Computed values

[GGA-PBEsol] ZnAuPdMg (F-43m), (110) surface, 8.8 Å film: E_surf = 1.13 J m⁻²
[GGA-PBEsol] NbW2AlN4 (P3m1), (11-20) surface, 6.0 Å film: E_surf = 1.61 J m⁻²
[BEEF-vdW] Cu2BaTe2 (Pnma), (010) surface, 6.6 Å film (remark: doubtful: it includes the strain energy of another functional's geometry): E_surf = 0.44 J m⁻²
[r²SCAN] Co2Pt2Ni3 (R3m), (11-20) surface, 6.5 Å film: E_surf = 2.09 J m⁻²